Simulation summary

Q: What does RPBE//rev-vdW-DF2 give for Ti(CH₃)Cl₃ on N(CH₃)₂-covered C54 TiSi₂(111) (Si-terminated, initially 3.7 N(CH₃)₂/nm²) (supercell area of 1.36 nm²) (remark: a rough estimate, and no saddle)?
A: The energy to press the molecule through the layer, relative to the gas is 1.89 eV.

Task: estimate the LDA result for La:HfO₂ in the antipolar Pbca phase, 12.5 cation% La, with compensating V_O on 3.12% of O sites (lattice-matched to the polar phase's (111) plane under +2% biaxial strain, own minimum-energy orientation, cation disorder from a single Hf₂₈La₄O₆₂ SQS) (remark: not checked against measurements).
Answer: shortest edge of the pseudocubic cell 5.066 Å, middle edge of the pseudocubic cell 5.131 Å and longest edge of the pseudocubic cell 5.242 Å